## GeSi3C6 (space group Cm), Ga substituting for Si (site 3 of 3), 16.7% Ga
PBE results
change in average atomic volume: 0.855 %

## Cr3P (space group I-4), Cr-site Co (next to 12 Cr and 2 P), x_Co = 8.33%
PBE results
remark: doubtful
change in average atomic volume: -0.729 %

## Ge3Si3N8 (space group P-6), Sb substituting for Ge, 1 in 6
PBEsol results
remark: doubtful
change in average atomic volume: 2.508 %

## LiFeAs (lithium iron arsenide) (space group P4/nmm), As-site Ge, 1/8 substitution
PBEsol results
remark: doubtful
change in average atomic volume: 0.191 %

## B20 manganese monosilicide, Si-site Zn, x_Zn = 25%
PBEsol results
remark: doubtful
change in average atomic volume: 3.656 %

## SbBN2 (space group P3m1), N-site Se (site 2 of 4), x_Se = 25%
rev-vdW-DF2 results
remark: doubtful
change in average atomic volume: 5.067 %

## tetragonal CsAuI3 (space group I4/mmm), I-site Te (site 2 of 2), x_Te = 8.33%
PBE results
change in average atomic volume: 4.731 %

## Na2LiAlH6 (space group Fm-3m), Li-site Zn, 1/4 substitution
r2SCAN results
remark: doubtful
change in average atomic volume: 2.766 %

## TiO2 (space group Fd-3m), F substituting for O, 25% F
PBE results
remark: doubtful
change in average atomic volume: 6.613 %

## BVO4 (space group I-4), O-site F, 1/16 substitution
PBEsol results
remark: doubtful
change in average atomic volume: -2.468 %

## HfZrVN3 (space group P3m1), W substituting for Zr, 1 in 4
PBEsol results
remark: doubtful
change in average atomic volume: -1.031 %

## SnGeSiN4 (space group I2_12_12_1), Sn-site Ce, 1/4 substitution
PBEsol results
remark: doubtful
change in average atomic volume: -1.118 %